wurtzite aluminium nitride [P63mc, hexagonal], complex formed by a Li substitutional on Al and a B substitutional on Al, charge -1, spin 1/2, about C1 symmetry, nucleus: N with 4 Al at 1.88 to 1.90 Å, 2.93 Å from the atom with the most spin | r2SCAN on HSE06 geometries (remark: in a test radical the isotropic part was over 25% off the all-electron value) | isotropic ¹⁴N hyperfine coupling a 2.37 MHz | axial ¹⁴N hyperfine coupling b (A∥ = a + 2b) 1.55 MHz
polar orthorhombic (Pca21) Hf0.5Zr0.5O2 with Ba on 3.12% of the cation sites and compensating vacancies on 1.56% of the O sites, clamped to the polar phase's (001) plane at -3% biaxial strain, in its own lowest orientation, one quasi-random Zr16Hf15BaO63 cell | DFT (LDA) (remark: not checked against measurements) | energy relative to the polar Pca21 film -61.5 meV per formula unit
Pt2Al3 [P-3m1, trigonal], unsupported nanowire of diameter 0.97 nm with its axis along [0001], made, 24 atoms per repeat, as Al14Pt10 | PBEsol + non-self-consistent spin-orbit coupling on rescaled r2SCAN geometries | density of states at the Fermi level 0.413 states/(eV atom)
amorphous In-Ga-Zn oxide (In:Ga:Zn = 1:3:6), Zn atom (bonded to 4 O at 1.93 to 2.02 Å) (the higher in coupling of 2 such), defect-free, quenched sample 7 | LAK on r2SCAN geometries (remark: such values missed their lab check; a learned potential made the glass) | quadrupole coupling C_Q of ⁶⁷Zn 16.9 MHz
amorphous In-Ga-O with In:Ga = 1:1, In atom (bonded to 5 O; 3.72 Å from the defect) at an O vacancy with one H 3.3 Å away (charge -1; as H on metal; the missing O was bonded to 1 In and 2 Ga; the metals nearest to the vacant site are In at 1.5 Å, Ga at 1.7 Å, Ga at 2.7 Å, Ga at 3.5 Å and In at 3.7 Å) | HSE06 on r2SCAN geometries (remark: such values missed their lab check, which had only other elements; a learned potential made the glass; metals trap two of the electrons, and in HSE06 such forms are almost never as stable as charge +1) | quadrupole coupling C_Q of ¹¹⁵In 158 MHz
sphalerite (zinc monosulfide), Br substitutional on S, with the pure elements as reservoirs | DFT-HSE06 (remark: not checked against measurements) | formation energy with Fermi level in mid gap 0.62 eV | most stable charge with Fermi level in mid gap 1 e | formation energy with Fermi level at valence band top (charge +1) -1.07 eV
amorphous In-Ga-Zn-O (In:Ga:Zn = 2:1:1), O atom (bonded to 2 In, 1 Ga and 1 Zn; 2.74 Å from the defect) at interstitial H (charge -1; as a hydroxyl; nearest metals Ga at 2.2 Å, Zn at 2.3 Å, In at 2.4 Å, In at 3.0 Å and In at 3.0 Å) | LAK on r2SCAN geometries (remark: such values missed their lab check; a learned potential made the glass; it may ionize in a larger cell; metals trap two of the electrons, and in HSE06 such forms are almost never as stable as charge +1) | quadrupole coupling C_Q of ¹⁷O -3.15 MHz
reaction tmeda* → CH3N(CH2)CH2CH2N(CH3)CH3* + H* on Al-terminated Ni2Al3(10-11), tmeda: tetramethylethylenediamine | harmonic transition-state theory on RPBE//rev-vdW-DF2 | log10 of the forward rate constant in s⁻¹ (200 °C) 0.1 | log10 of the forward rate constant in s⁻¹ (300 °C) 2.3 | log10 of the forward rate constant in s⁻¹ (400 °C) 3.9 | log10 of the backward rate constant in s⁻¹ (300 °C, per site at unit coverages) -2.8 | log10 of the reaction probability per collision from the gas (300 °C) -16.2
alpha-gallium mononitride, complex formed by an interstitial F atom and a P substitutional on N, net spin 1 μB at charge 0 and 0 μB at charge -1 | DFT-HSE06 (remark: one charge is never the lowest (negative U); such values missed their lab check) | emission width at 0 K (electron capture at charge 0) 0.53 eV | emission width at 0 K (hole capture at charge -1) 0.37 eV
Hf(cyclo[CCHCHCHCH])Cp(NH)Cl adsorbed on Hf/N-terminated HfN(100) | RPBE//rev-vdW-DF2 (remark: the same calculation in rev-vdW-DF2 missed its lab check) | formation energy (against Hf(s), CH4(g), HCl(g), NH3(g) and H2(g)) 8.20 eV
reaction N2H4* → 2 NH2* on Ru(10-15) precovered with 1.2 chd per nm², 1.69 nm² cell, chd: 1,3-cyclohexadiene | rev-vdW-DF2 | N-N distance in the transition state (breaking bond) 1.79 Å | magnitude of the transition state's imaginary frequency (rigid slab) 465 cm-1 | net Bader charge on the adsorbate in the transition state -0.06 e | zero-point correction to the forward barrier -0.10 eV
amorphous Ga-Zn-O with Ga:Zn = 1:5, O atom (neighbours Ga at 1.91 Å (which has 3 O), Zn at 2.00 Å (4 O), Zn at 2.00 Å (4 O), Zn at 2.17 Å (4 O); 2.48 Å from the defect) at an O vacancy (charge 0; the missing O was bonded to 1 Ga and 3 Zn; nearest metals Ga at 1.4 Å, Zn at 1.7 Å, Zn at 2.0 Å, Zn at 2.3 Å and Zn at 3.4 Å) | DFT-r2SCAN (remark: not checked against measurements; a learned potential made the glass; with the core hole its sign may differ) | initial-state O 1s binding-energy shift (relative to its element's mean in the defect-free film) 0.35 eV | initial-state O 1s binding-energy shift (relative to the same atom without the defect) 0.71 eV
h-BN [P63/mmc], C on N's site next to Mg on B's site, at the measured lattice, charge 0, C1 symmetry | DFT-PBEsol | mean distance from C to 2 B neighbours (for the defect's C) 1.476 Å
zinc-blende ZnSe [F-43m], In on Zn's site next to a vacancy of Se, charge +1, atom: Zn with 3 Se at 2.38 to 2.39 Å, 2.8 Å from the defect | DFT-r2SCAN | Bader charge of Zn (ground state) 0.75 e | change in the Bader charge of Zn (from the perfect crystal) -0.05 e
hydrogenated amorphous SiCN with 21 atomic percent hydrogen (simulated as Si46N32C26H28), reaction Si-H + HCl → Si-Cl + H2 of one molecule with one Si-H bond, at one 1.49 Å bond picked for a low transition state and for a low product, with the attacked Si bonded to 1 H, 2 N and 1 C, and the leaving H to 1 Si | transition-state theory on r2SCAN+rVV10 (remark: not checked against measurements; the glass is a bond-switching model; this glass's gap and easiest reactions may be those of defects; no tunnelling or back reaction) | log10 of the rate constant in s⁻¹ (once the molecule is beside the bond, 400 °C) 5.2 | log10 of the rate per bond in s⁻¹ (in equilibrium with the gas at 1 bar, 400 °C) -0.3 | log10 of the rate constant in s⁻¹ (once the molecule is beside the bond, 900 °C) 8.5 | log10 of the rate per bond in s⁻¹ (in equilibrium with the gas at 1 bar, 900 °C) 2.5
an extra Ga atom in densified amorphous SiO2, charge +1, Fermi level at mid-gap, mean over cells' lowest sites | DFT-r2SCAN (remark: not checked against measurements; the glass is a bond-switching model) | solution energy (against bulk Ga) 1.04 eV | solution energy (against a free Ga atom) -1.80 eV
elemental silicon [Fd-3m, cubic], 30° Shockley partial dislocation with an As interstitial, Burgers vector 1/6⟨112⟩, line along ⟨110⟩, glide plane (111), core structure: glide set, with its core atoms paired along the line, one defect per 15.4 Å of line | HSE06 on r2SCAN geometries (remark: the same calculation in r2SCAN missed its lab check) | binding energy to the dislocation (positive if they attract, Fermi level 0.16 eV above the valence band) 1.47 eV | binding energy to the dislocation (positive if they attract, Fermi level 1.11 eV above the valence band) 2.17 eV
reconstructed a-Al2O3 surface with OH, further modified with 0.9 HF per nm², recoil ejection of F from the surface, kick along the outward normal to the F atom, which has 1 F-Al bond to the surface and lies 0.72 Å below the highest atom, 1.11 nm² cell at 0 K, one trajectory after a recoil of 8.697 eV | r2SCAN molecular dynamics (remark: a learned potential made the glass) | greatest force pulling the F back 3.65 eV/Å | rise of the F at the greatest force 0.63 Å | angle of its flight from the normal (as the F comes clear) 22 degrees | kinetic energy of its lateral motion (as the F comes clear) 0.29 eV | kinetic energy of the slab (as the F comes clear) 0.35 eV | largest displacement in the slab (as the F comes clear) 0.46 Å
amorphous In-Zn-O with In:Zn = 1:3, Zn atom (bonded to 4 O; 2.29 Å from the defect) at interstitial H (charge -1; as a hydroxyl; nearest metals Zn at 2.3 Å, Zn at 2.5 Å, Zn at 2.7 Å, In at 2.7 Å and In at 2.7 Å) | HSE06 on r2SCAN geometries (remark: such values missed their lab check; a learned potential made the glass; it may ionize in a larger cell; metals trap two of the electrons, and in HSE06 such forms are almost never as stable as charge +1) | quadrupole coupling C_Q of ⁶⁷Zn -18.1 MHz
reaction Ir(CH2CHCHCH2)(Cp)* → Ir(CH2CHCHCH2)* + (Cp)* on Ir(111) precovered with 5.6 NH per nm², 1.61 nm² cell | rev-vdW-DF2 (remark: this method missed its lab check on clean surfaces' barriers; the layer has a lower arrangement that the search missed; counts from the reactant's rearranged layer; the top may be too high, as its layer is in a higher form than the reactant's; the search may have missed a lower arrangement of the layer; DFT didn't follow the whole path) | energy of the transition state relative to the gas-phase reactant 1.43 eV
beta-Ga2O3 [C2/m], Ca on Ga's site next to a vacancy of O, on the Ga site with 4 O neighbours at a mean 1.84 Å and the O site with 3 Ga neighbours at a mean 1.91 Å, net spin 2 μB at charge +3 and 1 μB at charge +2 | DFT-HSE06 | transition level above valence band (+3/+2) 0.31 eV | transition level below conduction band (+3/+2) 3.90 eV
baddeleyite (zirconium(IV) oxide), complex formed by a Nb substitutional on Zr and a Ga substitutional on Zr, charge -1, spin 1/2, about C1 symmetry, nucleus: O with 1 Nb at 2.00 Å and 2 Zr at 2.10 to 2.14 Å, 2.0 Å from the atom with the most spin | DD-PBE0 on HSE06 geometries (remark: the sign means little, as η is near 1) | quadrupole coupling eQVzz/h of ¹⁷O -1.39 MHz
nonpolar orthorhombic Pbcn polymorph of Hf0.5Zr0.5O2 at cation fractions of 6.25% Y and 6.25% Ta, clamped to the polar phase's (001) plane at -2% biaxial strain, in its own lowest orientation, one quasi-random Hf14Zr14Y2Ta2O64 cell | DFT-r2SCAN (remark: not checked against measurements) | calculated band gap (counting any defect levels) 4.71 eV
H-capped Ge(100)-(2×1) dimer surface, one H per dimer atom, after F substitution of 4.7 H per square nanometre, removal of one surface atom as GeF(g), 1.28 nm² cell | RPBE//r2SCAN+rVV10 (remark: not checked against measurements; an upper bound) | removal energy (at the easiest site found, with any ligands taken from the surface) 3.18 eV
hexagonal lanthanum sesquioxide [P-3m1, trigonal], complex formed by an O self-interstitial and a Ge substitutional on La, charge -1, C1 but nearly Cs symmetry, local vibrational mode: the highest of 5, mainly a stretch of Ge-O | DFT-r2SCAN (remark: its lab check passed, but had no case like this; the structure may be metastable in r2SCAN; the structure changed as it relaxed) | isotope shift of the harmonic wavenumber (¹⁸O in place of ¹⁶O at the defect's O) -36.0 cm-1
wurtzite AlN with Y on 25% of the cation sites, with the dopants filling adjacent basal planes in turn, stress-free, Al36Y12N48 cell, uniform polarization reversal through the layered hexagonal structure | HSE06 on r2SCAN+rVV10 geometries (remark: not checked against measurements) | switching barrier 293.9 meV per formula unit
monoclinic HfO2 [P21/c], Nb on Hf's site next to interstitial F, charge +1, spin 1/2, about C1 symmetry, nucleus: Hf with 7 O at 2.06 to 2.27 Å and 1 F at 2.23 Å, 2.2 Å from the atom with the most spin | r2SCAN on HSE06 geometries | net spin on the atom (in its Voronoi cell) -0.003 electrons
AlAs [F-43m], S on As's site at the Al core of the 90° Shockley partial, Burgers vector 1/6⟨112⟩, line along ⟨110⟩, glide plane (111), core structure: glide set, with the double-period reconstruction, one defect per 16.1 Å of line | DFT-r2SCAN | distance from S to its nearest atom (at the core, charge +1) 2.40 Å | Löwdin charge of S (at the core, charge +1) -0.23 e | distance of its best site from the core's centre (charge +1) 4.7 Å | excess Voronoi volume of its best site in the clean core (charge +1) -2.7 %
ZrAl3 [I4/mmm], (001) surface, D023 structure, 17.2 Å slab, relaxed in the 1×1 cell, cut between atomic planes 2.14 Å apart, with 1 Al per cell outermost on one side and 2 Al per cell on the other, on the side cut with 2 Al per cell outermost, for the outermost Al atom | DFT-r2SCAN (remark: r2SCAN probably overstates the clean faces' magnetism) | outward displacement from the bulk site -0.11 Å | lateral displacement from the bulk site 0.00 Å | Bader charge -0.10 e | shortest Al-Al distance 2.828 Å | atomic magnetic moment 0.01 μB
interstitial H in amorphous InGaZnO4 of low density (5.53 g/cm³), mean over sites | HISS + transition-state theory with r2SCAN prefactors (remark: a learned potential made the glass; not checked against measurements) | log10 of the lowest-barrier hop's rate per second (charge +1, the proton moves to another O, at 100 °C) 3.7
amorphous In-Ga-Zn-O (In:Ga:Zn = 2:1:2), O atom (of a hydroxyl; neighbours In at 2.10 Å (which has 5 O), In at 2.20 Å (6 O); H at 1.008 Å; 1.01 Å from the defect) at interstitial H (charge +1; as a hydroxyl; nearest metals Zn at 2.5 Å, In at 2.6 Å, In at 2.7 Å, Zn at 2.9 Å and In at 3.1 Å) | LAK ΔSCF on r2SCAN geometries (remark: a learned potential made the glass; without the cell's charged background, about 0.2 eV higher per unit of positive charge) | core-level O 1s binding-energy shift (relative to its element's mean in the defect-free film) 1.13 eV
gas-phase ligand exchange between ScBr3 and SiH2Cl2 to form ScHBr2 and SiHBrCl2 | PBE0-D3(BJ)//ωB97X-D3(BJ) (remark: not checked against measurements) | reaction enthalpy at 298 K 134.9 kJ/mol